Calculated properties

We ran r2SCAN on C substituting for O neighboring Si substituting for Hf in monoclinic HfO₂ (P2₁/c) (remark: C_O–Si_Hf(+6) has rearranged away from the named sites; C_O–Si_Hf(+6) may not be converged) and found that its metastable (6+/5+) transition level above the valence band is 1.86 eV. When F substituting for O neighboring F substituting for O in corundum (Al₂O₃) is calculated with HSE06, the metastable (−/2−) double acceptor level above the valence band is 7.68 eV and the metastable (−/2−) double acceptor level below the conduction band is 0.43 eV.